First-principles data

Pb₂SnHgTe₄ [P4/mmm], +4.5% biaxial strain parallel to (110) | DFT (PBEsol) | lattice parameter along the a axis 4.509 Å | unit-cell edge length c 13.28 Å | crystal density 7.665 g/cm³ | mean nearest-neighbour (NN) spacing 3.098 Å | shortest Hg–X distance (X in the first shell) 3.094 Å | first-shell Hg bond distance (max.) 3.482 Å